1. Ni$_2$AgCuIn$_8$ (P422, tetragonal), (110) face, 13.9 Å film: r2SCAN+rVV10 surface energy 0.85 J m⁻²
2. Nb$_2$Te (C2/m, monoclinic), (110) face, 10.2 Å film: HSE (remark: doubtful: it includes the strain energy of another functional's geometry) surface energy 1.37 J m⁻²
3. SrLaPt2P2 (P-3m1), (11-20) surface, 6.2 Å film: HSE (remark: doubtful: it includes the strain energy of another functional's geometry) surface energy 1.23 J m⁻²
4. Mg2Sc3Cu (P4/mmm), (110) surface, 9.2 Å film: LDA (remark: doubtful: it includes the strain energy of another functional's geometry) surface energy 1.24 J m⁻²
5. CdS (R3m, rhombohedral), (11$\bar{2}$0) face, 4.1 Å film: N12-SX (remark: doubtful: it includes the strain energy of another functional's geometry) surface energy 0.29 J m⁻²
6. WSnF$_5$ (C2/c, monoclinic), (100) face, 8.4 Å film: GGA-PBEsol surface energy -0.09 J m⁻²
7. Co$_2$GaGe$_2$ (P$\bar{3}$m1, trigonal), (0001) face, 14.1 Å film: rMS-RPBEl (remark: doubtful: it includes the strain energy of another functional's geometry) surface energy 1.17 J m⁻²
8. K2MnHgCl6 (P-1), (110) surface, 3.6 Å film: GAM (remark: not the ground state; doubtful: it includes the strain energy of another functional's geometry) surface energy 0.14 J m⁻²